Computed values

wurtzite aluminium nitride in No. 186, Sc–N complex (Sc<sub>Al</sub>–N<sub>i</sub>), charge 0, spin 1/2, about Cs symmetry, nucleus: N with 4 Al at 1.87 to 1.90 Å, 2.74 Å from the atom with the most spin, mean of 2 alike | PBEsol on HSE06 geometries (remark: the sign means little, as η is near 1) | quadrupolar coupling constant C<sub>Q</sub> for nitrogen-14: 0.25 MHz
wurtzite gallium mononitride in No. 186, B–Ga complex (B<sub>Ga</sub>–Ga<sub>i</sub>), charge 0, spin 1/2, about Cs symmetry, nucleus: N with 1 B at 1.32 Å and 2 Ga at 1.88 Å, with the most spin | PBEsol on HSE06 geometries (remark: the sign means little, as η is near 1) | quadrupolar coupling constant C<sub>Q</sub> for nitrogen-14: -3.03 MHz
β-gallia, Mg–N complex (Mg<sub>Ga</sub>–N<sub>O</sub>), charge +3, spin 1/2, on the O site with 3 Ga at a mean 1.91 Å and the Ga site with 6 O at a mean 2.00 Å, about C1 symmetry, nucleus: N with 2 O at 1.34 Å and 1 Ga at 2.17 Å, part of the defect and with the most spin | r2SCAN on HSE06 geometries | quadrupolar coupling constant C<sub>Q</sub> for nitrogen-14: 4.48 MHz | atomic spin population (Voronoi partitioning): 0.620 electrons
cubic boron nitride, Be–vacancy complex (Be<sub>B</sub>–v<sub>N</sub>), charge +1, spin 1/2, about C3v symmetry, nucleus: N with 4 B at 1.49 to 1.61 Å, 1.49 Å from the atom with the most spin, mean of 3 alike | r2SCAN on HSE06 geometries | quadrupolar coupling constant C<sub>Q</sub> for nitrogen-14: -0.49 MHz | atomic spin population (Voronoi partitioning): 0.017 electrons
beta-trisilicon tetranitride, C–Hf complex (C<sub>Si</sub>–Hf<sub>Si</sub>), charge -1, spin 1/2, about Cs symmetry, nucleus: N with 1 C at 1.38 Å, 1 Si at 1.69 Å and 1 Hf at 2.03 Å, 1.38 Å from the atom with the most spin | r2SCAN on HSE06 geometries | quadrupolar coupling constant C<sub>Q</sub> for nitrogen-14: 3.27 MHz | atomic spin population (Voronoi partitioning): 0.020 electrons
Si<sub>2</sub>N<sub>2</sub>O (disilicon dinitride oxide) in No. 36, F–P complex (F<sub>O</sub>–P<sub>Si</sub>), charge +1, spin 1/2, about C1 symmetry, nucleus: N with 1 P at 1.65 Å and 2 Si at 1.77 to 1.78 Å, 1.65 Å from the atom with the most spin | r2SCAN on HSE06 geometries | quadrupolar coupling constant C<sub>Q</sub> for nitrogen-14: -2.66 MHz | atomic spin population (Voronoi partitioning): 0.134 electrons
cubic yttrium(III) oxide, N–N complex (N<sub>O</sub>–N<sub>O</sub>), charge -1, spin 1/2, about C2 symmetry, nucleus: N with 4 Y at 2.25 to 2.35 Å, part of the defect and with the most spin, mean of 2 alike | r2SCAN on HSE06 geometries (remark: this charge is never the stable one) | quadrupolar coupling constant C<sub>Q</sub> for nitrogen-14: 3.53 MHz | atomic spin population (Voronoi partitioning): 0.462 electrons